First-principles data

Q: What does r2SCAN meta-GGA give for FeCoIrGa [F-43m]?
A: The magnetic moment at the Fe site is 3.20 μB, the magnetic moment at the Co site is 1.65 μB, the magnetic moment at the Ir site is 0.41 μB and the magnetic moment at the Ga site is -0.03 μB.

Task: estimate the r2SCAN+rVV10 result for CsNaPaBr6 [P-31c].
Answer: onset of opposite-spin states below the top of the valence band 2.48 eV and opposite-spin CBM relative to the overall CBM 0.42 eV